Ru (P6₃/mmc), (40-43) facet, miscut from (10-11), no reconstruction, short first interlayer spacing on the terrace, second-lowest-energy step-edge termination (PBEsol), minimum coordination number 6 at Ru by RPBE on rescaled PBEsol geometries (remark: not checked against measurements) -> electron work function 4.53 eV [expt.: Ru (hcp, P63/mmc): work function 4.52 eV (photoelectric)]
monoclinic HfO₂ (P2₁/c), V_Hf center, μ_tot(q = -1) = 1 μB, μ_tot(q = -2) = 0 μB, q = -1 in a metastable atomic configuration by DD-r2SCAN (remark: one charge is never the lowest (negative U); the host also self-traps holes; such values missed their lab check) -> photoluminescence linewidth at 0 K for recombination of a valence-band hole with the defect in charge state -2 0.53 eV
the gas-phase reaction Si2H6 → SiH3SiH + H2 by optB88-vdW//PBE0-D3(BJ) (remark: the same calculation in ωB97M-V missed its lab check on main-group barriers; the saddle lies below the separated products) -> transition-state enthalpy relative to reactants at 298 K, one step 196.0 kJ mol⁻¹
the product complex of the gas-phase ligand exchange Nb(CH3O)5 + SiH2Cl2 → Nb(CH3O)4Cl + SiH2ClOCH3, singlet by ωB97X-D3(BJ) -> Si-O bond distance (bond that forms during the reaction) 1.73 Å, Mayer bond order (MBO) of the Si–O bond created during the reaction 0.78
single gas-phase pair of neutral Ca and Se atoms, lowest-energy state found, with respect to the isolated atoms by scalar-relativistic LDA (remark: not checked against measurements) -> pair potential V(r) at r = 2 Å -2.531 eV, pair potential V(r) at r = 2.2 Å -3.960 eV
Ga+Nb co-substituted ZrO₂ with the tetragonal P42/nmc structure (cation-site fractions: 6.25% Ga, 6.25% Nb), zero external stress, random alloy modelled by one Zr₂₈Ga₂Nb₂O₆₄ SQS by r2SCAN+rVV10 -> cell volume divided by the number of cation sites 33.49 Å^3
CsCl-type CaPd (Pm-3m), r2SCAN structure by r2SCAN + Boltzmann transport with a constant mean free path (remark: this method missed its lab check; the bands' parts of the mean Hall coefficient nearly cancel, so unequal scattering could change even its sign) -> ordinary RH (295 K, B → 0) -1.10 ×10⁻¹⁰ m³/C
a-InGaZnO₄ model prepared by cooling at 270 K/ps, O atom (bonded to 1 Ga and 3 Zn; 3.07 Å from the defect) at an O vacancy (charge 0; the missing O was bonded to 2 In and 2 Zn; nearest metals Zn at 1.7 Å, In at 1.9 Å, In at 2.1 Å, Zn at 2.6 Å and Zn at 3.2 Å) by HSE06 on r2SCAN geometries (remark: such values missed their lab check; a learned potential made the glass) -> ¹⁷O quadrupole coupling constant (C_Q) -1.78 MHz
β-Si₃N₄(0001) surface terminated with 6.0 OH nm⁻² and 6.0 NH nm⁻², inhibitor layer of trimethoxy(propyl)silane (bound by Si(nPr)(OMe)3 + H* → SiC5H13O2* + CH4O), 1.50 nm² slab cell, inhibitor loading 0.7 molecules/nm² by r2SCAN+rVV10 (remark: one edge is a state of the slab's back; the slab has a lower form; this layer may not form) -> highest occupied state of the slab referenced to the vacuum level -5.71 eV, energy of the slab's lowest empty electronic level with the vacuum level at zero -1.02 eV
WC (P-6m2), vacancy-assisted Ru migration, W-site species + V_W pair, chemical-potential range cut off by elemental precipitation or spontaneous vacancies, stability against other compounds not imposed by optB86b-vdW on r2SCAN geometries (remark: the same calculation in r2SCAN missed its lab check; diffusion in real samples may be far faster) -> diffusion activation energy at the equilibrium vacancy concentration under W-rich conditions 10.33 eV, diffusion activation energy at the equilibrium vacancy concentration under C-rich conditions 9.84 eV
interstitial O in non-crystalline Ga-Zn oxide of metal ratio Ga:Zn = 2:1, at a site where it rests at charge 0 as a peroxide ion, with O bonded to Ga at 1.94 Å, Ga at 1.96 Å, and O bonded to Ga at 1.89 Å, Zn at 2.33 Å, Fermi level at the conduction band minimum, against ½O2 by r²SCAN (remark: a learned potential made the glass; not checked against measurements, and a related check on crystals missed; one site in one model; the holes would rather be in the valence band) -> formation energy at charge 0 0.86 eV
reaction CH₃C* + O* → CH₂C* + OH* on the W(110) surface by harmonic transition-state theory on optB88-vdW//rev-vdW-DF2 (remark: the same calculation in rev-vdW-DF2 missed its lab check on barriers) -> log10 k_fwd (s⁻¹ per site, unit coverages) at 200 °C -5.3, log10 k_fwd (s⁻¹ per site, unit coverages) at 300 °C -2.3, log10 k_fwd (s⁻¹ per site, unit coverages) at 400 °C -0.1, 300 °C reverse rate constant per site at unit coverages, log10(k/s⁻¹) 9.6
single Rh adatom on 2 ML pseudomorphic Cu/Rh(111) by transition-state theory on RPBE (remark: not checked against measurements; the added element's arrangement is assumed; the prefactor is assumed, and may be tenfold off; only a scale, as the barrier is under 3 kT) -> Γ_hop per path in the easiest direction at 25 °C 1.1e+12 s⁻¹, Γ_hop per path in the easiest direction at 100 °C 1.9e+12 s⁻¹, Γ_hop per path in the easiest direction at 250 °C 4e+12 s⁻¹, Γ_hop per path in the easiest direction at 400 °C 6.5e+12 s⁻¹
gaseous Mo(C2H4)(CO)3⁻, doublet, anion of: tricarbonyl(ethylene)molybdenum by ωB97X-D3(BJ) -> stockholder (Hirshfeld) charge on Mo 0.26 e, ethylene ligand charge (Hirshfeld) -0.36 e, least positive net Hirshfeld charge on one coordinated CO -0.32 e, most positive Hirshfeld charge on a single CO ligand -0.26 e, Hirshfeld ρs(Mo) 0.35, Hirshfeld spin population on the ethylene ligand 0.29
Ni(acac)2 + AlH₃ → NiH(acac) + AlH₂(acac) (ligand exchange, gas phase), acac: acetylacetonate by transition-state theory with Eckart tunneling on ωB97M-V//ωB97X-D3(BJ) (remark: not checked against measurements; in ωB97M-V at 300 °C it's limited by collisions, so only an upper bound; a ground state's spin is unsure; overstated, as the saddle lies below the reactants) -> log10 of the fraction of collisions leading to reaction at 100 °C (high-pressure limit) 0.0, log10 of the fraction of collisions leading to reaction at 200 °C (high-pressure limit) 0.0, log10 of the fraction of collisions leading to reaction at 300 °C (high-pressure limit) 0.0, log10 of the fraction of collisions leading to reaction at 400 °C (high-pressure limit) 0.0
gas-phase ion-pair formation e⁻ + GeF4(NCMe) → GeF4⁻ + MeCN⁺ + e⁻, NCMe: acetonitrile by PBE0-D3(BJ)//ωB97X-D3(BJ) (remark: not checked against measurements) -> 0 K thermochemical threshold energy 10.60 eV
antiparallel bilayer of WS2 in AbA CbC stacking, atomic planes listed from the bottom, A/B/C for anions and a/b/c for cations by RPA@PBEsol on r2SCAN+rVV10 geometries (remark: not checked against measurements; sensitive to the layer spacing, which this method didn't relax) -> ΔE relative to AbA BaB stacking 16.02 meV per unit cell
bare Ru(0001) vs. a-Ta₂O₅ (4.7 OH/nm²), initial uptake of RuO4 with no inhibitor, at 10 Pa precursor by transition-state theory on r2SCAN+rVV10 (no better than guessing on published processes) (remark: this method missed its lab check on sticking probabilities; first steps on ideal surfaces, not a film's selectivity; one patch of a glass that a learned potential made; the limits are for a further step that takes 1 s or no time; the slab has a lower form; this approach missed its lab check on selectivity; uptake on Ru(0001) may be too high; uptake on Ta2O5 may be too low) -> lower limit of log10 of the uptake-rate ratio Ru(0001)/Ta₂O₅ at 150 °C 13.4, lower limit of log10 of the uptake-rate ratio Ru(0001)/Ta₂O₅ at 250 °C 11.7, lower limit of log10 of the uptake-rate ratio Ru(0001)/Ta₂O₅ at 350 °C 10.6, upper limit of the log10 uptake-rate ratio Ru(0001)/Ta₂O₅ at 150 °C 22.5, upper limit of the log10 uptake-rate ratio Ru(0001)/Ta₂O₅ at 250 °C 21.5, upper limit of the log10 uptake-rate ratio Ru(0001)/Ta₂O₅ at 350 °C 20.9
halite-type ZnO with magnesium replacing 41.7% of the host cations, zero external stress, random alloy modelled by one Zn₂₈Mg₂₀O₄₈ SQS by GGA-PBEsol (remark: not checked against measurements) -> a-axis length 4.244 Å
the gas-phase ion-pair formation e⁻ + CdF2 → CdF⁺ + F⁻ + e⁻ by CCSD(T)//ωB97X-D3(BJ) (remark: not checked against measurements) -> 0 K thermochemical threshold energy 10.12 eV
the reaction CH3CH2CH2N(CH3)CH3* → CH3CHCH2N(CH3)CH3* + H* on Al-terminated θ-CuAl2(001) by r2SCAN+rVV10//rev-vdW-DF2 (remark: the same calculation in rev-vdW-DF2 missed its lab check) -> energy barrier for the surface reaction from the adsorbed initial state 1.27 eV, transition-state level on the energy profile, with the gas-phase reactant as zero 0.15 eV
wurtzite AlN alloyed with Li and Ta at 8.33% and 8.33% of the cation sites, respectively, single-domain, fully relaxed Al₄₀Li₄Ta₄N₄₈ supercell, one special quasi-random structure by r2SCAN+rVV10 -> clamped-ion e33 -0.38 C m⁻², internal-strain term of e33 2.58 C m⁻², clamped-ion elastic constant C33 430 GPa
coherently strained Co on Ru(0001) by r2SCAN+rVV10 (remark: this method missed its lab check on wetting) -> monolayer binding energy per adatom, relative to atoms in vacuum, for the first ML (> 0 if bound) 4.86 eV, energy per atom to bury the first monolayer beneath the top substrate layer 0.40 eV
surface reaction SiH₂F₂(a) → SiHF₂(a) + H(a) on the Si termination of hexagonal MoSi₂(10-11) by harmonic transition-state theory on rev-vdW-DF2 (remark: this method missed its lab check on barriers; the surface itself rearranges; a pose with a barely broken bond is lower; the saddle is mainly another motion than the bond's breaking) -> 300 °C reverse rate constant per site at unit coverages, log10(k/s⁻¹) 4.1
single gas-phase pair of neutral Y and Sn atoms, lowest of the calculated electronic states by scalar-relativistic r2SCAN -> relative energy E_rel of the second-lowest vs. the lowest electronic configuration found at 0.8 Å 0.02 eV, relative energy E_rel of the second-lowest vs. the lowest electronic configuration found at 0.9 Å 0.06 eV, relative energy E_rel of the second-lowest vs. the lowest electronic configuration found at 1 Å 0.11 eV, relative energy E_rel of the second-lowest vs. the lowest electronic configuration found at 1.1 Å 0.29 eV, relative energy E_rel of the second-lowest vs. the lowest electronic configuration found at 1.2 Å 0.60 eV, relative energy E_rel of the second-lowest vs. the lowest electronic configuration found at 1.3 Å 0.77 eV
an O vacancy holding one H in amorphous In-Ga-Zn oxide (In:Ga:Zn = 1:1:4), Fermi level at the conduction band minimum, against ½O2 and ½H2 by DD-PBE0 (remark: a learned potential made the glass; not checked against measurements; some of its traps are shallow in r2SCAN, and may ionise in a larger cell) -> standard deviation of the defect formation energy across sites (q = -1) 0.47 eV
monolayer GeS (SnS type), εxx = εyy = -1%, geometry optimized from a polar structure by r²SCAN (remark: not checked against measurements) -> length of the armchair lattice vector 4.643 Å, lattice constant along the zigzag direction 3.500 Å, vertical centre-to-centre distance between the highest and lowest atoms 2.61 Å, polar shift of the metal sublattice along the armchair direction 0.710 Å, 2D electric polarization in the plane of the sheet 564 pC/m, cation effective charge over the full polar displacement 4.0 e
Bi_Sn point defect in suspended monolayer 1T-SnSe₂ by dielectric-dependent range-separated hybrid r2SCAN (remark: such values missed their lab check) -> trap level Et − Ev (1+/0) 0.80 eV, trap depth Ec − Et (1+/0) 1.56 eV, CTL (+1/0) w.r.t. vacuum -6.25 eV, trap level Et − Ev (0/1−) 1.17 eV, trap depth Ec − Et (0/1−) 1.19 eV, CTL (0/-1) w.r.t. vacuum -5.88 eV
the gas-phase reaction Mo(Me-amd)3 + NH3 → Mo(NH2)(Me-amd)2 + HMe-amd, Me-amd: N,N'-dimethylacetamidinato by PBE0-D3(BJ) (remark: not checked against measurements; a ground state's spin is unsure) -> enthalpy of reaction at 298 K 95.9 kJ mol⁻¹, molar reaction entropy Δ_rS_m at 298 K and 1 bar 37 J/(mol K)
AlN (P63mc), Ge on Al's site at the I1 stacking fault on (0001), charge +1 by r²SCAN -> net atomic charge of Ge from Bader analysis, site nearest the fault plane 2.07 e, nearest-neighbour distance of Ge at the site closest to the fault plane 1.872 Å, Bader charge of Ge far from the fault 2.08 e, Ge nearest-neighbour distance far from the fault plane 1.872 Å
H_i near the Si₃N₄/Al₀.₂₅Ga₀.₇₅N interface, both polar faces of Al₀.₂₅Ga₀.₇₅N, 5.0 Å into the amorphous Si3N4 from interface 1, the metal face, (0001), of Al0.25Ga0.75N against Si3N4, bonded to 1 N at charge +1, bonded to 1 Si at charge -1 by TASK (remark: one site in one model; a metastable level in HSE06; the same calculation in HSE06 missed its lab check) -> Et − Ev (0/-1), Al₀.₂₅Ga₀.₇₅N 1.02 eV
rutile TiO2 with 1 Al for Ti and 1 F for O in 8 formula units, lowest arrangement found, (110) film clamped to the lattice of RuO2, space group Cm, the ideal rutile cell's axes a ≤ b by DFT-LDA (remark: not checked against measurements) -> unit-cell dimension a 4.448 Å, b 4.448 Å, c-axis length 3.077 Å, cell volume per formula unit 30.43 Å^3, largest cell-angle deviation Δθ_max from 90° 1.2 degrees